Calculated properties

| crystal | method | remark | adsorption energy (negative if bound) [eV] | formation energy (against CH4(g), H2O(g) and H2(g)) [eV] |
|---|---|---|---|---|
| adsorbed CH3C(CH2)OH on Mo(110) | RPBE//rev-vdW-DF2 | the same calculation in rev-vdW-DF2 missed its lab check | -0.69 | 3.03 |